DFT results

When In5Pd2Sr (Immm) is calculated with r²SCAN, the average volume per atom is 23.6 Å³/atom.

We ran r²SCAN on GaNb (Cmcm) and found that its E_f is -0.42 eV per atom.

When Y2O2BrI (P4mm) is calculated with HSE06+D3 (remark: without LO-TO splitting), the highest-frequency Γ mode without LO–TO splitting is 537 1/cm.

We ran HSE on Al2In4AsP5 (P3m1) and found that its electron band mass is 0.12 m_e.

When Tl2MgSiTe4 (I-42m) (-1.5% strain applied along the [100] axis) is calculated with r²SCAN, the E_strain is 0.596 meV per atom and the applied uniaxial stress (σ > 0 for tension) is -0.401 GPa.

When InCuIrHf (F-43m) is calculated with rSCAN, the average volume per atom is 16.7 Å³/atom.

When FeAsTe (P21/c) is calculated with HSE, the E_f is 0.01 eV per atom.

When Al2InP2Sb (Cm) is calculated with r²SCAN, the average volume per atom is 24.9 Å³/atom.

When AlIn2P2Sb (P3m1) is calculated with PBEsol+D3(BJ), the electronic density of states near the Fermi level (within about 0.2 eV) is 0.063 states/eV per atom.

We ran GGA-PBEsol on monoclinic NbInO4 and found that its B_0 is 174 GPa. As measured, it has a bulk modulus of 179 GPa (wolframite).

When Ca3VO4 (Cmmm) is calculated with r²SCAN (remark: not the ground state; doubtful), the orientationally averaged effective hole mass (harmonic average) is 7.108 m_e.

We ran MACE-MPA-0 (machine-learned potential) on BaB2GeO6 (R-3) (-1.5% strain applied along the [0001] axis) and found that its average volume per atom is 12.0 Å³/atom.